Computed values

LiPO<sub>3</sub> in P4<sub>1</sub>22 by r²SCAN => density 2.14 g/cm³, energy above competing phases 28 meV/atom, cohesive energy 5.12 eV/atom; vs lab value: LiPO3 (phase not stated): density = 2.461 g/cm³
Ba<sub>2</sub>Sc<sub>2</sub>S<sub>5</sub> in Ima2 by r²SCAN+rVV10 => density 3.56 g/cm³, cohesive energy 5.44 eV/atom